Calculated properties

Crystal & Space group & Method & Result \\
\hline
MnCo3 & #139 & r2SCAN meta-GGA & volume 11.7 A^3/atom \\
NaLi3Nb4O12 & #204 & r2SCAN shifted to the HSE06 gap & direct absorption onset at α = 10 μm⁻¹ 4.01 eV; α_dir(589 nm) 0.00 per μm; maximum theoretical PV efficiency for a 0.5-micrometer-thick absorber (direct absorption only) 0.1 % \\
Pd8Au2In & #12 & r2SCAN meta-GGA & imaginary part of the interband dielectric function at 0.5 eV 87; imaginary part of the interband dielectric function at 0.75 eV 70; imaginary part of the interband dielectric function at 1 eV 46; imaginary part of the interband dielectric function at 1.25 eV 34; imaginary part of the interband dielectric function at 1.5 eV 26; imaginary part of the interband dielectric function at 2 eV 17 \\
Mg2CrWO6 & #1 & r2SCAN+U & shear modulus G 100 GPa; elastic modulus (E) 257 GPa; Poisson coefficient 0.28; mass per unit volume 6.10 g cm⁻³; bulk modulus under hydrostatic loading 195 GPa; Ranganathan–Ostoja-Starzewski anisotropy index 0.08 \\
IrCu3Al6 & P3m1 & r2SCAN meta-GGA & volume 14.9 A^3/atom \\
YScAu & #62 & r2SCAN meta-GGA & electronic density of states at the Fermi level N(EF) 0.61 per eV per atom \\
Ta2PtSe4S2 & #12 & r2SCAN+rVV10 & Pt 5d electron count per atom (filled states) 8.6; occupied Pt 5d band center relative to the Fermi level -3.44 eV; Ta 5d electron count per atom (filled states) 3.7; Se 4p electron count per atom (filled states) 4.3; occupied Se 4p band center relative to the Fermi level -3.22 eV; S 3p electron count per atom (filled states) 4.4 \\
PbPtH2F8 & #12 & r2SCAN+rVV10 & volume 12.7 A^3/atom \\
Mg6NiCrO8 & #123 & r2SCAN+U & volume 9.4 A^3/atom \\
KBaVF6 & #156 & HSE06 hybrid DFT & largest unsigned sphere-projected magnetic moment among vanadium sites 1.54 μ_B \\
RbLiUSe3 & #63 & r2SCAN+rVV10 & electron DOS mass mde 7.9 m0; NC (300 K) 5.6e+20 per cm³; ΔE to next CB (same spin) 0.00 eV; hole effective mass 7.7 m0; hole DOS effective mass 8.0 m0; valence-band effective DOS at 300 K 5.7e+20 per cm³ \\
PbGa2Br8 & C2/m & r2SCAN+rVV10 & theoretical Eg 3.48 eV \\